Calculated properties

| compound | space group | case | functional | result |
|---|---|---|---|---|
| hexagonal Zn<sub>2</sub>Ag<sub>3</sub>Ba | P6/mmm | - | r²SCAN+rVV10 | magnetic moment per atom 0.00 μB/atom |
| Ti<sub>2</sub>SiC MAX phase | - | dilute As dopant | r2SCAN | solution energy of As on the C site 1.72 eV; C-site substitutional solution enthalpy of As at solute saturation 2.77 eV; relaxation volume of As on the C site 14.5 Å³ |
| LaCu3Fe4O12 | Im-3 | neutral O vacancy | r2SCAN | total magnetic moment difference (cell with one vacancy minus perfect cell) 1.9 Bohr magnetons |
| Ga2TeSe2 | I41md | - | G0W0 with spin-orbit coupling | calculated E<sub>gap</sub> 2.82 eV |
| Pd4AlSi | Pnma | - | r2SCAN | G 46 GPa; Young's modulus E 126 GPa |
| orthorhombic AlZr<sub>3</sub>N (010) | Cmcm | - | r2SCAN | γ<sub>surf</sub> 2.05 J/m2 |
| triclinic Zr<sub>7</sub>O<sub>8</sub>N<sub>4</sub> | P1 | Zn<sub>i</sub> defect | r2SCAN | single-atom zinc binding energy in the host -4.34 eV; single-Zn insertion potential -2.17 V; ΔV on adding one Zn atom 11.6 Å³; difference in total cell magnetic moment (with minus without one interstitial Zn atom) 0.00 Bohr magnetons |
| cubic Pd<sub>3</sub>LaSe<sub>4</sub> (211) | Pm-3n | - | r2SCAN | E<sub>vac</sub> − E<sub>F</sub> 4.88 eV |
| rhombohedral Ti<sub>4</sub>MgN<sub>5</sub> | R-3m | - | r2SCAN | ΔH<sub>f</sub> -1.80 eV atom⁻¹ |
| BaCaSn2 | Cmcm | - | r2SCAN | volume 34.3 Å^3/atom |
| tetragonal GaMg<sub>2</sub>AgTe<sub>4</sub> | I-42m | V<sub>Ag</sub><sup>0</sup> defect, Ag-rich conditions | r2SCAN | formation energy 1.12 eV |
| orthorhombic AuK<sub>2</sub>As | Cmcm | - | r2SCAN | density 4.94 g cm⁻³; energy relative to competing phases -56 meV atom⁻¹; cohesive energy E<sub>c</sub> 2.63 eV atom⁻¹ |